Q: What does r²SCAN+rVV10 give for Tl6IBr5 (space group C2/m)?
A: The shortest Tl–Br distance is 3.24 angstrom and the shortest Tl–I distance is 3.42 angstrom.

Q: What does r²SCAN+rVV10 give for RbK3Ag2Sb2 (space group Pm)?
A: The shortest Ag–Sb distance is 2.69 angstrom, the shortest K–Sb distance is 3.55 angstrom, the NN K–K separation is 3.60 angstrom and the shortest Rb–K distance is 3.62 angstrom.

Q: What does DFT-r2SCAN give for Y2BiOsO8 (space group Cmmm)?
A: The shortest Os–O distance is 1.88 angstrom, the shortest Bi–O distance is 2.16 angstrom and the shortest Y–O distance is 2.17 angstrom.

Task: estimate the DFT-r2SCAN result for half-Heusler ScPdBi (space group F-43m).
Answer: shortest Pd–Bi distance 2.80 angstrom and shortest Sc–Pd distance 2.80 angstrom

Q: What does DFT-r2SCAN give for La2BaGeN4 (space group Cmcm)?
A: The shortest Ge–N distance is 1.83 angstrom, the shortest La–N distance is 2.47 angstrom and the shortest Ba–N distance is 3.00 angstrom.

Task: estimate the r²SCAN+rVV10 result for AmRbTe4 (space group P4/nbm).
Answer: NN Te–Te separation 2.79 angstrom, shortest Am–Te distance 3.27 angstrom and shortest Rb–Te distance 3.74 angstrom

Task: estimate the DFT-r2SCAN result for Ag3ZnAl2 (space group Imma).
Answer: shortest Ag–Al distance 2.78 angstrom and shortest Ag–Zn distance 2.80 angstrom

Task: estimate the DFT-r2SCAN result for AgCu2Sc3 (space group P4/mmm).
Answer: shortest Sc–Cu distance 2.80 angstrom and shortest Sc–Ag distance 2.95 angstrom

Q: What does DFT-r2SCAN give for VAg2LiS4 (space group I-42m)?
A: The shortest V–S distance is 2.16 angstrom, the shortest Li–S distance is 2.50 angstrom and the shortest Ag–S distance is 2.52 angstrom.

Q: What does DFT-r2SCAN give for Mg24Er5 (space group I-43m)?
A: The NN Mg–Mg separation is 2.86 angstrom and the shortest Er–Mg distance is 3.21 angstrom.

Task: estimate the DFT-r2SCAN result for Hf3AuN (space group Pm-3m).
Answer: shortest Hf–N distance 2.19 angstrom and shortest Hf–Au distance 3.10 angstrom

Task: estimate the DFT-r2SCAN result for Nb4CAs2 (space group Pbam).
Answer: shortest Nb–C distance 2.15 angstrom and shortest Nb–As distance 2.62 angstrom

Task: estimate the DFT-r2SCAN result for Ni4ZrSc5 (space group P4/mmm).
Answer: shortest Sc–Ni distance 2.72 angstrom and NN Zr–Zr separation 3.16 angstrom

Q: What does DFT-r2SCAN give for PuIn6O12 (space group R-3)?
A: The shortest Pu–O distance is 2.05 angstrom and the shortest In–O distance is 2.10 angstrom.

Task: estimate the DFT-r2SCAN result for U3MnLi4Se8 (space group R-3m).
Answer: shortest Mn–Se distance 2.80 angstrom, shortest Li–Se distance 2.82 angstrom and shortest U–Se distance 2.89 angstrom

Q: What does r²SCAN+U give for Ag2CoF4 (space group Pbca)?
A: The shortest Co–F distance is 2.02 angstrom and the shortest Ag–F distance is 2.30 angstrom.

Q: What does r²SCAN+rVV10 give for C8H12Br4Se (space group P-1)?
A: The shortest C–H distance is 1.09 angstrom, the shortest C–Br distance is 1.99 angstrom, the shortest C–Se distance is 2.00 angstrom, the shortest Se–Br distance is 2.52 angstrom and the NN Br–Br separation is 2.65 angstrom.

Task: estimate the DFT-r2SCAN result for PdNi4N (space group C2/c).
Answer: shortest Ni–N distance 1.84 angstrom and shortest Ni–Pd distance 2.54 angstrom

Task: estimate the r²SCAN+U result for AmMnTeO6 (space group C2/c).
Answer: shortest Te–O distance 1.91 angstrom, shortest Mn–O distance 1.94 angstrom and shortest Am–O distance 2.30 angstrom

Task: estimate the r²SCAN+rVV10 result for C8H20Br2CoO6 (space group P-1).
Answer: shortest H–O distance 0.98 angstrom, shortest H–C distance 1.09 angstrom, shortest C–O distance 1.43 angstrom, shortest Co–O distance 2.05 angstrom and shortest H–Br distance 2.28 angstrom

Q: What does DFT-r2SCAN give for ZnIrSr (space group Imma)?
A: The shortest Ir–Zn distance is 2.72 angstrom and the shortest Sr–Ir distance is 3.08 angstrom.

Task: estimate the DFT-r2SCAN result for AlTi4C2Se (space group P-6m2).
Answer: shortest Ti–C distance 2.13 angstrom, shortest Ti–Se distance 2.59 angstrom and shortest Ti–Al distance 2.89 angstrom

Task: estimate the DFT-r2SCAN result for InPtF7 (space group P21/c).
Answer: shortest Pt–F distance 1.93 angstrom and shortest In–F distance 2.08 angstrom

Q: What does r²SCAN+rVV10 give for (NH3OH)3PO4 (space group R3c)?
A: The shortest H–O distance is 1.03 angstrom, the shortest N–H distance is 1.03 angstrom and the shortest P–O distance is 1.54 angstrom.

Q: What does r²SCAN+rVV10 give for Cu2Br13 (space group P-1)?
A: The shortest Cu–Br distance is 2.35 angstrom and the NN Br–Br separation is 2.43 angstrom.

Q: What does DFT-r2SCAN give for Zn6CaSr2 (space group P6/mmm)?
A: The NN Zn–Zn separation is 2.54 angstrom, the shortest Ca–Zn distance is 3.29 angstrom and the shortest Sr–Zn distance is 3.33 angstrom.

Q: What does DFT-r2SCAN give for Pd2Rh2Sr3As4 (space group P-3m1)?
A: The shortest Rh–As distance is 2.38 angstrom, the shortest Pd–As distance is 2.43 angstrom, the shortest Sr–As distance is 3.23 angstrom and the shortest Sr–Pd distance is 3.28 angstrom.

Q: What does r²SCAN+rVV10 give for PtY6Sb2 (space group P-62m)?
A: The shortest Y–Pt distance is 2.88 angstrom and the shortest Y–Sb distance is 3.20 angstrom.

Q: What does r²SCAN+U+rVV10 give for Cs2NiCl6 (space group Fm-3m)?
A: The shortest Ni–Cl distance is 2.24 angstrom and the shortest Cs–Cl distance is 3.56 angstrom.

Task: estimate the DFT-r2SCAN result for LaNaTe2O8 (space group I-4).
Answer: shortest Te–O distance 1.83 angstrom, shortest La–O distance 2.50 angstrom and shortest Na–O distance 2.54 angstrom

Task: estimate the r²SCAN+rVV10 result for HfCeNa2Te4 (space group P2/m).
Answer: shortest Hf–Te distance 2.95 angstrom, shortest Na–Te distance 3.10 angstrom and shortest Ce–Te distance 3.15 angstrom

Task: estimate the DFT-r2SCAN result for Ga2Pd5 (space group Pnma).
Answer: shortest Pd–Ga distance 2.52 angstrom